We ran DFT-r2SCAN on ZnTi4SbN2 [P-6m2, hexagonal] and found that its V/N is 13.8 Å³/atom.